| Formula | Space group | Case | Method | Electronic DOS in a window of about ±0.4 eV centered on the Fermi energy [states/eV per atom] |
|---|---|---|---|---|
| ScPdAuAg | I-4m2 | neutral Ag-on-Sc antisite, 32-atom cell | hybrid DFT (HSE06) | 0.338 |